RPBE//rev-vdW-DF2 gives the reaction Ru(PhEt)(chd)* → Ru(cyclo[CH2CHCHCHCHCH])(PhEt)* + H* on Ru(0001) precovered with 7.5 O per nm² (1.59 nm² cell, PhEt: ethylbenzene, chd: 1,3-cyclohexadiene) (remark: the top lies below the separated reactants or products) an energy of the transition state less that on the clean surface, both relative to the gas of -0.20 eV. optB88-vdW//rev-vdW-DF2 predicts that the reaction BH3* + F* → BH2* + HF* on Mo(110) precovered with 10.7 F per nm² (1.12 nm² cell) (remark: the same calculation in rev-vdW-DF2 missed its lab check on clean surfaces' barriers; the layer has a lower arrangement that the search missed; the layer rearranges into a higher form than its reference, and a lower one may exist) has an energy of the transition state less that on the clean surface, both relative to the gas of 0.64 eV.